HSE06 predicts that Mo on Hf's site in monoclinic HfO2 [P21/c] (charge 0, spin 1, about C1 symmetry, nucleus: O with 3 Hf at 2.16 to 2.24 Å and 1 Mo at 2.19 Å, 2.19 Å from the atom with the most spin) has an isotropic ¹⁷O hyperfine coupling a of 1.53 MHz, an axial ¹⁷O hyperfine coupling b (A∥ = a + 2b) of 1.95 MHz, a quadrupole coupling eQVzz/h of ¹⁷O of -1.68 MHz, a field-gradient asymmetry η of 0.43, a net spin on the atom (in its Voronoi cell) of 0.021 electrons and a net s spin on the atom (in its PAW sphere) of -0.001 electrons.

DD-PBE0 on HSE06 geometries gives a vacancy of O next to interstitial H in alpha-Al2O3 [R-3c] (charge 0, spin 1/2, about C1 symmetry, nucleus: O with 4 Al at 1.80 to 2.02 Å, 2.02 Å from the atom with the most spin) (remark: this charge is never the stable one) an isotropic ¹⁷O hyperfine coupling a of -131 MHz, an axial ¹⁷O hyperfine coupling b (A∥ = a + 2b) of -11.0 MHz, a quadrupole coupling eQVzz/h of ¹⁷O of 2.10 MHz and a net spin on the atom (in its Voronoi cell) of 0.082 electrons.